When Al4TaNb3O16 in P2 is calculated with r²SCAN, the formation energy from the elements is -3.0 eV per atom.
We ran r²SCAN+rVV10 on GeSi2Se6 in P21/c and found that its formation energy from the elements is -0.4 eV per atom.
When SnSi₂O₅ in P4/mnc is calculated with r²SCAN+rVV10, the formation energy from the elements is -2.6 eV per atom.
When Mo₂O₅ in P4/n is calculated with r²SCAN+U, the formation energy from the elements is -1.8 eV per atom.
When Co₂VLi in Fm3̄m is calculated with r²SCAN, the formation energy from the elements is 0.1 eV per atom.
When Fe₂Ti₅GeC₅ in P4/mmm is calculated with GGA-PBEsol, the formation energy from the elements is -0.7 eV per atom.
When Ga₄Ta₂Ge in Cmcm (spin-unpolarized) is calculated with r²SCAN, the formation energy from the elements is -0.2 eV per atom.
We ran r²SCAN on AlVNbTi in F4̄3m and found that its formation energy from the elements is -0.3 eV per atom.
When GaFeIr₂ in Fm3̄m is calculated with r²SCAN, the formation energy from the elements is -0.3 eV per atom.
We ran r²SCAN on Cr6Si5 in Ibam and found that its formation energy from the elements is -0.2 eV per atom.
When scottyite (Cu₂BaSi₂O₇) is calculated with r²SCAN, the formation energy from the elements is -2.4 eV per atom.
We ran r²SCAN+rVV10 on W₂S₅ in P3 and found that its formation energy from the elements is -0.8 eV per atom.